[DFT-r2SCAN] Bi₁₇CoO₃₆Y₆ [P1]: bulk modulus = 54 GPa
[r²SCAN+rVV10] Pd₅Te₇ [C2/m]: bulk modulus = 68 GPa
[DFT-r2SCAN] HfNbSn [I4/mmm]: bulk modulus = 135 GPa
[r²SCAN+rVV10] LiS₂Tb [R-3m]: bulk modulus = 54 GPa
[r²SCAN+U] V3O5 [P2/c]: bulk modulus = 210 GPa; vs experimental value: bulk modulus = 269 GPa (single crystal, isothermal, linear PV fit, diamond anvil cell XRD)
[DFT-r2SCAN] Ge₄LaNi₆ [P-6m2]: bulk modulus = 155 GPa
[DFT-r2SCAN] hexagonal GeMnNi [P6₃/mmc]: bulk modulus = 138 GPa
[DFT-r2SCAN] C₄H₄N₈ [P2₁/c]: bulk modulus = 12 GPa
[r²SCAN+rVV10] AsGa₂Se [P4/mmm]: bulk modulus = 81 GPa
[r²SCAN+rVV10] In31MoTe16S32 [Cm]: bulk modulus = 20 GPa
[DFT-r2SCAN] Ta₂₄W₇Zr [Fm-3m]: bulk modulus = 218 GPa
[DFT-r2SCAN] Gd2Ni7 [R-3m]: bulk modulus = 146 GPa
[DFT-r2SCAN] In₃O₂Sr₇ [Cmmm]: bulk modulus = 40 GPa
[DFT-r2SCAN] Ga₇InN₈ [Cm]: bulk modulus = 187 GPa
[DFT-r2SCAN] In₁₂O₂₈OsV₃ [Imm2]: bulk modulus = 165 GPa
[DFT-PBEsol] Sb₃Y₃Zr₂ [P6₃/mcm]: bulk modulus = 90 GPa
[DFT-r2SCAN] Cu₃S₈Ta₂Tl₃ [C2]: bulk modulus = 19 GPa
[DFT-r2SCAN] CsCl-type CdTm: bulk modulus = 67 GPa
[DFT-r2SCAN] Bi₂Ga₂Y₅ [Cmce]: bulk modulus = 63 GPa
[DFT-PBEsol] PtY₃ [Pnma]: bulk modulus = 60 GPa
[r²SCAN+rVV10] LiCN₅H₂ [P2₁/c]: bulk modulus = 30 GPa
[DFT-PBEsol] Al₃Fe₈ [R-3m]: bulk modulus = 181 GPa
[DFT-r2SCAN] CNb₃P [Cmcm]: bulk modulus = 235 GPa
[DFT-r2SCAN] HfNTi₂ [Cmmm]: bulk modulus = 157 GPa